Simulation summary

Task: estimate the r²SCAN+rVV10 result for Rb11Bi5O12 (Cm).
Answer: highest nuclear quadrupole resonance frequency of ²⁰⁹Bi 419.9 MHz